Formula & Symmetry & Theory & Calculated direct gap Eg,dir with spin-orbit coupling included [eV] \\
\hline
Mg2HfS4 & P4122 & DFT (r2SCAN) & 2.10 \\
BaPb₂Br₆ & P3̄1m & r²SCAN+rVV10 & 2.91 \\
Tl₂AgCaCl₅ & Cmc2₁ & r²SCAN+rVV10 & 3.43 \\
Ag2Hf(PO4)2 & P-3 & DFT (r2SCAN) & 3.43 \\
LiAc₂TaS₆ & R3̄ & DFT (r2SCAN) & 1.26 \\
Rb₂K₂HgAs₂ & R3̄m & r²SCAN+rVV10 & 1.05 \\
Ag2GaSbS4 & Pmn21 & DFT (r2SCAN) & 1.62 \\
Ba8Bi5F & I-4 & r²SCAN+rVV10 & 0.29 \\
RbNaHgI₄ & P2₁/m & r²SCAN+rVV10 & 2.16 \\
LaHgO2Cl & P21/m & DFT (r2SCAN) & 3.49 \\
Rb₂TeI₂Br₄ & I4/mmm & r²SCAN+rVV10 & 1.90 \\
K₆SrI₈ & Fm3̄m & r²SCAN+rVV10 & 4.36 \\
Rb₂CaI₂Br₂ & I4/mmm & r²SCAN+rVV10 & 4.27 \\
Li₂In₂TeS₃ & C2 & r²SCAN+rVV10 & 2.17 \\
CsPaAs₂ & R3̄m & r²SCAN+rVV10 & 1.22 \\
CuCdAlTe3 & Cm & r²SCAN+rVV10 & 0.89 \\
K₃InW₂O₉ & P3̄m1 & DFT (r2SCAN) & 2.69 \\
MoO₂IBr & Cc & r²SCAN+rVV10 & 0.55 \\
Pb₂RhF₇ & P2₁/c & DFT (r2SCAN) & 2.18 \\
monoclinic PbTeO₃ & - & DFT (r2SCAN) & 3.40 \\
Hg₇P₄Br₆ & P2₁/c & r²SCAN+rVV10 & 2.00 \\
KTl₂Sc₃F₁₂ & R3̄m & DFT (r2SCAN) & 5.59 \\
CsKSiTe2S & P-1 & r²SCAN+rVV10 & 2.37 \\
AcPaSi₂O₈ & I4̄m2 & DFT (r2SCAN) & 2.66 \\